When methoxo(methyl)bis(methylcyclopentadienyl)hafnium adsorbed on a full inhibitor layer of butanethiol (bound by BuSH → C4H9S* + ½ H2; 6.1 per nm²) on clean W(110) surface (slab cell with a surface area of 1.48 nm²) is calculated with transition-state theory on optB88-vdW//r2SCAN+rVV10 (remark: not checked against measurements; with estimated vibrations), the log10 of the rate constant of molecular desorption in s⁻¹ (150 °C) is 11.0 and the log10 of the rate constant of molecular desorption in s⁻¹ (250 °C) is 12.5.
We ran transition-state theory on HSE06-D3(BJ)//r2SCAN+rVV10 on HfCl4 adsorbed on a full inhibitor layer of pivalic acid (bound by tBuCOOH + OH* → C5H9O2* + H2O; 3.3 per nm²) on a-HfO2 with a surface OH coverage of 6.7 per nm² (slab cell with a surface area of 1.19 nm²) (remark: not checked against measurements; it binds more strongly between the inhibitors; one patch of a glass that a learned potential made; rates may be too high at low temperature; with estimated vibrations) and found that its log10 of the rate constant of molecular desorption in s⁻¹ (150 °C) is 11.2, its log10 of the rate constant of molecular desorption in s⁻¹ (250 °C) is 12.3 and its log10 of the rate constant of molecular desorption in s⁻¹ (350 °C) is 12.9.
We ran transition-state theory on optB88-vdW//r2SCAN+rVV10 on H2 adsorbed on AlN(0001), with NH2 on three in four of the top Al atoms and NH3 on the rest, carrying the product of Mo(C6H6)2 → Mo(C6H6)* + C6H6 (slab cell with a surface area of 1.00 nm²) (remark: not checked against measurements; the polar slab has an unscreened field; the precursor's own reaction is doubtful) and found that its log10 of the rate constant of molecular desorption in s⁻¹ (150 °C) is 11.3, its log10 of the rate constant of molecular desorption in s⁻¹ (250 °C) is 11.3, its log10 of the rate constant of molecular desorption in s⁻¹ (350 °C) is 11.3 and its log10 of the rate constant of molecular desorption in s⁻¹ (450 °C) is 11.3.
When bis(acetylacetonato)dicarbonylruthenium adsorbed on a full inhibitor layer of butanethiol (bound by BuSH → C4H9S* + ½ H2; 5.7 per nm²) on clean Ru(0001) surface (slab cell with a surface area of 1.57 nm²) is calculated with transition-state theory on r2SCAN+rVV10 (remark: not checked against measurements; with estimated vibrations), the log10 of the rate constant of molecular desorption in s⁻¹ (150 °C) is 12.7.
We ran transition-state theory on optB88-vdW//r2SCAN+rVV10 on tricarbonyl(trimethylenemethane)ruthenium adsorbed on 2×1-reconstructed Si(100) with both atoms of each dimer terminated by one Cl apiece (slab cell with a surface area of 1.18 nm²) (remark: not checked against measurements) and found that its log10 of the rate constant of molecular desorption in s⁻¹ (150 °C) is 12.4.
When H2 adsorbed on methylated amorphous SiO2 (a model of SiOCH), with 2.8 Si-CH3 and 1.4 OH per nm², carrying the product of O-H* + Mo(cht)(CO)3 → O-Mo(CO)3(cht·H)* (slab cell with a surface area of 1.45 nm²) is calculated with transition-state theory on rev-vdW-DF2//r2SCAN+rVV10 (remark: not checked against measurements; one patch of a glass that a learned potential made; the precursor's own reaction is doubtful; the slab may have a lower form), the log10 of the rate constant of molecular desorption in s⁻¹ (250 °C) is 13.0, the log10 of the rate constant of molecular desorption in s⁻¹ (350 °C) is 13.0 and the log10 of the rate constant of molecular desorption in s⁻¹ (450 °C) is 12.9.
We ran transition-state theory on optB88-vdW//r2SCAN+rVV10 on tetrakis(dimethylamido)hafnium adsorbed on a full inhibitor layer of octylphosphonic acid (bound by OctPO3H2 → PC8H18O3* + ½ H2; 5.4 per nm²), less one molecule per cell, on bare Cu(111) (1.48 nm² cell) (remark: not checked against measurements; the reference layer relaxed to a lower form; with estimated vibrations) and found that its log10 of the rate constant of molecular desorption in s⁻¹ (150 °C) is 12.0.
We ran transition-state theory on optB88-vdW//r2SCAN+rVV10 on tricarbonyl(trimethylenemethane)ruthenium adsorbed on a full inhibitor layer of aniline (bound by aniline → C6H6N* + ½ H2; 3.9 per nm²) on Mo(110), with half a layer of O in threefold hollows (2×1) (1.82 nm² cell) (remark: not checked against measurements; with estimated vibrations) and found that its log10 of the rate constant of molecular desorption in s⁻¹ (150 °C) is 12.0.
We ran transition-state theory on HSE06-D3(BJ)//r2SCAN+rVV10 on H2 adsorbed on a full inhibitor layer of butanethiol (bound by BuSH + OH* → C4H9S* + H2O; 4.1 per nm²) on a-MoO3 with 4.1 OH/nm² (Mo native oxide model) (slab cell with a surface area of 1.46 nm²) (remark: r2SCAN+rVV10 missed its lab check on layers' densities and losses; one patch of a glass that a learned potential made) and found that its log10 of the rate constant of molecular desorption in s⁻¹ (250 °C) is 13.0, its log10 of the rate constant of molecular desorption in s⁻¹ (350 °C) is 12.9 and its log10 of the rate constant of molecular desorption in s⁻¹ (450 °C) is 12.9.
When HfCl4 adsorbed on a full inhibitor layer of ethanol (bound by EtOH → C2H5O* + ½ H2; 7.8 per nm²) on bare cubic TaN(100), distorted (1.54 nm² cell) is calculated with transition-state theory on optB88-vdW//r2SCAN+rVV10 (remark: not checked against measurements; its electronic state is in doubt; the ideal slab's distortion is peculiar to this cell; with estimated vibrations), the log10 of the rate constant of molecular desorption in s⁻¹ (150 °C) is 12.1 and the log10 of the rate constant of molecular desorption in s⁻¹ (250 °C) is 12.9.
When HfCl4 adsorbed on a full inhibitor layer of butanethiol (bound by BuSH + OH* → C4H9S* + H2O; 5.7 per nm²), less one molecule per cell, on native cobalt oxide, modelled as wurtzite CoO(0001) with 5.7 bridging OH/nm² (slab cell with a surface area of 1.40 nm²) is calculated with transition-state theory on rev-vdW-DF2//r2SCAN+rVV10 (remark: not checked against measurements; this method nearly closes the oxide's gap; with estimated vibrations), the log10 of the rate constant of molecular desorption in s⁻¹ (150 °C) is 11.5 and the log10 of the rate constant of molecular desorption in s⁻¹ (250 °C) is 12.7.
When H2 adsorbed on hydroxylated monoclinic ZrO2(-111), with 4.5 bridging OH per nm², carrying the product of Ru(chd)(CO)3 → Ru(chd)(CO)2* + CO (slab cell with a surface area of 1.33 nm²) is calculated with transition-state theory on rev-vdW-DF2//r2SCAN+rVV10 (remark: not checked against measurements), the log10 of the rate constant of molecular desorption in s⁻¹ (350 °C) is 13.1 and the log10 of the rate constant of molecular desorption in s⁻¹ (450 °C) is 13.1.